DFT results

Within MS-PBEl, Cl substituting for N (next to 4 Nb, 1 Ti and 1 Zr) in Zr2TiNbN4 in P4mm (1 in 16) is found to have a density of electronic states g(E) within roughly 0.4 eV on either side of the Fermi level of 0.401 states/eV per atom.

ZnTl2F4 in No. 139 was studied in optB86b-vdW (remark: doubtful: it includes the strain energy of another functional's geometry), where its E_f equals -2.1 eV per atom.